First-principles data

At the RPBE + transition-state theory with a kT/h prefactor level, a regular Si-O bond near the interface of SiO2 on the polar faces of 4H-SiC (1.7 Å into the amorphous SiO2 from interface 1, the Si face, (0001), of 4H-SiC against SiO2, total charge 0, reaction: Si-O + H2 → Si-H + H-O) (remark: one path at one site in one model; not checked against measurements) shows a lg(kf/s⁻¹), ZPE-corrected, at 125 °C of -21.5, a lg(kf/s⁻¹), ZPE-corrected, at 400 °C of -7.2, a log10(k_rev/s⁻¹) with zero-point energy correction at 125 °C of 1.4 and a log10(k_rev/s⁻¹) with zero-point energy correction at 400 °C of 6.3.
At the LC-ωPBE + transition-state theory with a kT/h prefactor level, a (Si2Ga)≡N• dangling bond near the Si₃N₄/polar GaN interfaces (1.4 Å into the amorphous Si3N4 from interface 1, the Ga face, (0001), of GaN against Si3N4, total charge 0, reaction: N• + H2 → N-H + H) (remark: one path at one site in one model; the dangling bond's spin starts on another atom; not checked against measurements) shows a lg(kf/s⁻¹), ZPE-corrected, at 125 °C of 5.0, a lg(kf/s⁻¹), ZPE-corrected, at 400 °C of 8.5, a log10(k_rev/s⁻¹) with zero-point energy correction at 125 °C of 3.4 and a log10(k_rev/s⁻¹) with zero-point energy correction at 400 °C of 7.5.
According to r²SCAN + transition-state theory with a kT/h prefactor, an O vacancy near the interface of HfO2/SiO2 on Si(001) (0.3 Å into the Si from interface 1, the upper (001) face of Si against SiO2, total charge +1, reaction: Si-H-Si → Si-Si + H on a nearby anion) (remark: one path at one site in one model; not checked against measurements) has a lg(kf/s⁻¹), ZPE-corrected, at 125 °C of -14.6 and a lg(kf/s⁻¹), ZPE-corrected, at 400 °C of -3.1.
According to r²SCAN+rVV10 + transition-state theory with a kT/h prefactor, near-interface Si dangling bond (back bonds: 2 Si, 1 O) in Al₂O₃ on Si(001) (0.6 Å into the Si from interface 2, the lower (001) face of Si against Al2O3, total charge 0, reaction: Si• + H2 → Si-H + H) (remark: one path at one site in one model; the released atom ends up bonded, not free; the same calculation in HSE06 missed its lab check) has a lg(kf/s⁻¹), ZPE-corrected, at 125 °C of 3.6 and a lg(kf/s⁻¹), ZPE-corrected, at 400 °C of 7.6.
At the HISS + transition-state theory with a kT/h prefactor level, an N vacancy near the interface of Al2O3 on GaN(0001) (6.2 Å into the GaN from interface 2, the N face, (000-1), of GaN against Al2O3, total charge +2, reaction: H in the N vacancy → the vacancy + H on a nearby anion) (remark: one path at one site in one model; not checked against measurements) shows a lg(kf/s⁻¹), ZPE-corrected, at 125 °C of -19.8 and a lg(kf/s⁻¹), ZPE-corrected, at 400 °C of -6.2.
At the HSE06 + transition-state theory with a kT/h prefactor level, a regular O atom near the interface of amorphous Al2O3 on amorphous InGaZn4O7 (6.7 Å into the amorphous InGaZn4O7 from interface 2, total charge +1, reaction: O-H → H on another O, sought towards the channel's middle) (remark: one path at one site in one model; not checked against measurements) shows a lg(kf/s⁻¹), ZPE-corrected, at 125 °C of 4.4 and a lg(kf/s⁻¹), ZPE-corrected, at 400 °C of 8.1.
At the HISS + transition-state theory with a kT/h prefactor level, a Si dangling bond with three Si back-bonds near the SiO₂/Si₀.₇₅Ge₀.₂₅(001) interface, the Si₀.₇₅Ge₀.₂₅ strained to Si (0.8 Å into the Si0.75Ge0.25 from interface 2, total charge 0, reaction: Si-H + H′2 → Si-H′ + HH′) (remark: one path at one site in one model; the same calculation in HSE06 missed its lab check) shows a lg(kf/s⁻¹), ZPE-corrected, at 125 °C of -20.2, a lg(kf/s⁻¹), ZPE-corrected, at 400 °C of -6.4, a log10(k_rev/s⁻¹) with zero-point energy correction at 125 °C of -20.3 and a log10(k_rev/s⁻¹) with zero-point energy correction at 400 °C of -6.5.
At the r²SCAN + transition-state theory with a kT/h prefactor level, near-interfacial V_O in an amorphous Al₂O₃/In₃GaZn₂O₈ bilayer, both layers amorphous (2.6 Å into the amorphous In3GaZn2O8 from interface 1, total charge +1, reaction: H in the O vacancy → the vacancy + H on a nearby anion) (remark: one path at one site in one model; an end point may not be fully relaxed; may include a change elsewhere in the stack; more than one step, with one saddle converged; not checked against measurements) shows a lg(kf/s⁻¹), ZPE-corrected, at 125 °C of -2.9 and a lg(kf/s⁻¹), ZPE-corrected, at 400 °C of 3.8.
At the HSE06 + transition-state theory with a kT/h prefactor level, an As DB (AsGaIn back-bonded) near Al₂O₃/In₀.₅Ga₀.₅As(001) with As termination (1.3 Å into the In0.5Ga0.5As from interface 1, the upper As-terminated (001) face of In0.5Ga0.5As against Al2O3, total charge 0, reaction: As-H + H′2 → As-H′ + HH′) (remark: one path at one site in one model; not checked against measurements) shows a lg(kf/s⁻¹), ZPE-corrected, at 125 °C of -14.6, a lg(kf/s⁻¹), ZPE-corrected, at 400 °C of -3.2, a log10(k_rev/s⁻¹) with zero-point energy correction at 125 °C of -8.4 and a log10(k_rev/s⁻¹) with zero-point energy correction at 400 °C of 0.5.
At the HSE06 + transition-state theory with a kT/h prefactor level, near-interface Ge dangling bond (back bonds: 2 Ge, 1 O) in GeO₂ on Ge(001) (0.9 Å into the Ge from interface 1, total charge 0, reaction: Ge-H + HF → Ge-F + H2) (remark: one path at one site in one model; not checked against measurements) shows a lg(kf/s⁻¹), ZPE-corrected, at 125 °C of -8.0, a lg(kf/s⁻¹), ZPE-corrected, at 400 °C of 0.8, a log10(k_rev/s⁻¹) with zero-point energy correction at 125 °C of -8.8 and a log10(k_rev/s⁻¹) with zero-point energy correction at 400 °C of 0.3.
At the HISS + transition-state theory with a kT/h prefactor level, an O vacancy near the interface of the (001) face of monoclinic ZrO₂ on amorphous SiO₂ (0.7 Å into the monoclinic ZrO2 from interface 1, total charge +1, reaction: H in the O vacancy → the vacancy + H on a nearby anion) (remark: one path at one site in one model; not checked against measurements) shows a lg(kf/s⁻¹), ZPE-corrected, at 125 °C of -23.8 and a lg(kf/s⁻¹), ZPE-corrected, at 400 °C of -8.6.
At the r²SCAN+rVV10 + transition-state theory with a kT/h prefactor level, an O vacancy near the interface of nitrided SiO2 on Si(001) (1.2 Å into the amorphous SiO2 from interface 1, total charge 0, reaction: Si-Si + H2 → Si-H + H-Si) (remark: one path at one site in one model; not checked against measurements) shows a lg(kf/s⁻¹), ZPE-corrected, at 125 °C of -17.5, a lg(kf/s⁻¹), ZPE-corrected, at 400 °C of -4.9, a log10(k_rev/s⁻¹) with zero-point energy correction at 125 °C of -13.0 and a log10(k_rev/s⁻¹) with zero-point energy correction at 400 °C of -2.2.